| Formula | Symmetry | System | Method | Remark | Result |
|---|---|---|---|---|---|
| 4H-SiC | P6_3mc | Ni replacing C, polytype 4H, site C(k), defect charge +2, Ni off-site after relaxation, similar to interstitial + adjacent vacancy | hybrid DFT (HSE06) | from a small supercell, whose images affect the defect strongly | distance r(Ni–C) to the nearest C (counting atoms neighbouring Ni or its initial position) 2.11 Å; Ni–C bond-stretching force constant (closest C atom among the neighbours of Ni and of its original site) 4.5 eV/Å²; length of each of the 2 shortest Ni–Si contacts, counting neighbors of Ni and of its unrelaxed position 2.11 Å; spring constant for stretching between nickel and each of the 2 closest silicon atoms adjacent to it or to its initial position 10.8 eV/Å²; distance r(Ni–Si) to the 3rd nearest of the Si atoms adjacent to Ni or to its site before relaxation 2.13 Å; longitudinal spring constant between nickel and its 3rd nearest silicon atom among the neighbors of its relaxed and initial positions 9.6 eV/Å² |
| Bi5Cu4S10 | C2/m | r2SCAN structure, axes b < c < a | r2SCAN + spin-orbit coupling + Boltzmann transport with a constant mean free path | not checked against measurements | transverse orbital magnetoresistance Δρ/ρ at Bλ = 100 T nm (averaged over three axes) 2.8 %; transverse orbital magnetoresistance Δρ/ρ at Bλ = 1000 T nm (averaged over three axes) 86 %; longitudinal orbital MR (three-axis average, field × mean free path = 100 T nm) 1.6 %; longitudinal orbital MR (three-axis average, field × mean free path = 1000 T nm) 32 % |
| amorphous In-Ga-Zn-O (In:Ga:Zn = 5:1:6) | - | O atom (bonded to 2 In and 1 Zn; to 2 In and 2 Zn without the defect; 2.21 Å from the defect) at an O vacancy holding two H (charge +2; as one H on metal and a hydroxyl; the missing O was bonded to 1 In, 1 Ga and 1 Zn; nearest metals Zn at 1.7 Å, Ga at 2.0 Å, In at 2.8 Å, Zn at 3.3 Å and Zn at 3.3 Å) | DFT (r2SCAN) | such values missed their lab check; a learned potential made the glass | C_Q(¹⁷O) 4.93 MHz; η_Q 0.59 |
| methylated amorphous SiO2 (a model of SiOCH), with 2.8 Si-CH3 and 1.4 OH per nm² | - | RuO4 adsorbed on a full inhibitor layer of methanesulfonic acid (bound by MeSO3H + OH* → CH3SO3* + H2O; 0.7 per nm²), 1.45 nm² cell | optB88-vdW//r2SCAN+rVV10 | not checked against measurements; one patch of a glass that a learned potential made; the slab may have a lower form | molecular E_ads, negative for exothermic adsorption -0.61 eV |
| a-In-Ga-O (cation ratio In:Ga = 1:5) | - | O atom (bonded to 3 Ga; 3.12 Å from the defect) at an O vacancy (charge 0; the missing O was bonded to 3 Ga; nearest metals Ga at 1.5 Å, Ga at 1.6 Å, Ga at 2.2 Å, Ga at 3.5 Å and Ga at 3.9 Å) | DFT (r2SCAN) | not checked against measurements; a learned potential made the glass; with the core hole its sign may differ | O 1s binding energy shift in the initial-state approximation, relative to the O mean in the pristine film -0.60 eV; initial-state O 1s core-level binding energy shift relative to the same atom in the defect-free structure -0.29 eV |
| perovskite-phase CaTiO3 | - | Pm phase, (001) thin film with -2% in-plane biaxial strain | DFT-PBEsol | not checked against measurements | deformation energy vs. the unstressed lattice 45.6 meV per formula unit; in-plane stress (σ_xx + σ_yy)/2 (tensile positive) -6.7 GPa |
| AlSb | F-43m | Be on Al's site, charge -1, no free-carrier scattering | r2SCAN + T-matrix and Boltzmann transport | this method missed its lab check on dopants that give free carriers; the defect's scattering is probably a little low | defect concentration for a 10% reduction in lattice thermal conductivity at 300 K 2.6e+19 cm⁻³; defect concentration for a 50% reduction in lattice thermal conductivity at 300 K 5.1e+20 cm⁻³ |
| RhSi | Pnma | 0.2 at.% Si-rich | RPBE + transition-state theory with r2SCAN vibrations | the same calculation in r2SCAN missed its lab check on diffusion in compounds; a lower path may exist | Arrhenius activation energy of the b-axis net-transport diffusion coefficient (not the tracer one) of Rh at 300 °C 2.54 eV; log10 D_Rh (cm²/s) at 100 °C, ∥ b, net transport, not tracer -38.7; log10 D_Rh (cm²/s) at 300 °C, ∥ b, net transport, not tracer -26.8; log10 D_Rh (cm²/s) at 400 °C, ∥ b, net transport, not tracer -23.5 |
| (2×2)-O_hcp/Ru(0001) at θ_O = 0.25 | - | C atom (in C5O5W; bonded to O and W; one of 3 alike) of reacted W(CO)6 (split into C5O5W (on Ru) and CO (on Ru)), surface coverage 0.99 nm⁻² | RPBE ΔSCF on r2SCAN+rVV10 geometries | its lab check passed, but had no case like this; other products may be lower | carbon 1s electron binding energy below the Fermi level after calibration against a single experimental peak 285.56 eV |
| gas-phase reaction TaBr5 + NH3 → TaBr4(NH2) + HBr | - | - | ωB97M-V//PBE0-D3(BJ) | not checked against measurements; the barrier from the reactants' complex may be much higher | one-step barrier height in enthalpy at 298 K with respect to the free reactants 27.4 kJ mol⁻¹; G_TS − ΣG(separated reactants) at 298 K and 1 bar, one step 72 kJ mol⁻¹; G_TS − ΣG(separated reactants) at 500 K and 1 bar, one step 103 kJ mol⁻¹; G_TS − ΣG(separated reactants) at 700 K and 1 bar, one step 135 kJ mol⁻¹ |
| isolated neutral Cd–Bi diatomic system | - | b = 0 trajectory on the lowest electronic state found, as a function of relative translational energy | scalar-relativistic CCSD(T) | not checked against measurements | r_min at 300 eV 1.036 Å |
| freestanding (110)-oriented HfO2 thin film 5 cation layers thick, cut from the ferroelectric orthorhombic Pca2_1 phase | - | bulk polarization along c, pristine surfaces | r2SCAN+rVV10 | not checked against measurements | E_surf (mean of both faces) 2.18 J/m^2; total energy relative to the bulk m-phase (P21/c) 1037.3 meV per cation; parent bulk phase energy with the monoclinic (P21/c) bulk set to zero 44.8 meV per cation; absolute difference in E_vac between the top and bottom surfaces 0.10 eV |
| (Zn, Zr) co-doped layered hexagonal AlN with 25% Zn and 25% Zr on the cation sites, layers held flat | - | unstressed, disorder represented by a single Al24Zn12Zr12N48 quasirandom cell | DFT-PBEsol | not checked against measurements | lattice constant a 3.455 Å; c 4.409 Å |
| amorphous MoO3 with 4.1 OH per nm² (a model of molybdenum's native oxide) versus amorphous SiO2 with 4.1 OH per nm² | - | initial uptake of tricarbonyl(trimethylenemethane)ruthenium after the inhibitor (dimethylamino)trimethylsilane (100 Pa; a layer with a one-molecule gap in each cell wherever it stays), precursor at 10 Pa | transition-state theory on r2SCAN+rVV10 (no better than guessing on published processes) | this method missed its lab check on sticking probabilities; first steps on ideal surfaces, not a film's selectivity; one patch of a glass that a learned potential made; the limits are for a further step that takes 1 s or no time; the reference surface relaxed to a lower form; the slab has a lower form; this approach missed its lab check on selectivity; uptake on SiO2 is rough; uptake on oxidised Mo is rough | lower-bound log₁₀ uptake-rate ratio, oxidised Mo/SiO2, at 150 °C 10.7; upper bound on log10(r_ox-Mo/r_SiO2) at 150 °C 14.8 |
| MnP-type NiSi | - | C replacing Si | DFT-PBEsol | not checked against measurements | lowest eigenvalue of the elastic dipole tensor (positive for lattice expansion) -8.9 eV; median of the three elastic dipole tensor eigenvalues (positive when the crystal tends to expand) -8.6 eV; largest principal value of the elastic dipole tensor (positive for lattice expansion) -3.0 eV |
| S at the Σ5 (310)[001] symmetric tilt grain boundary in bcc Mo | - | interstitial, 3.19 solute atoms per nm² | r2SCAN + Landauer transport | this method missed its lab check on pure metals' clean boundaries; the solute changed the boundary's structure; may not be converged | additional specific resistance due to the solute 0.25 fΩ m²; resistance-area product 0.918 fΩ m²; mean electron reflectivity 53.0 %; Landauer–Büttiker conductance per unit area 0.5771 ×10¹⁵ S/m² |